At the RPBE level, MoSi2 (C11b structure) with Mo replaced by Zn at the (112)[1-10] STGB (solute coverage 1.22 atoms/nm²) (remark: not checked against measurements) shows a segregation energy from the same sort of site in bulk MoSi2 (negative if bound) (most stable site) of -0.84 eV.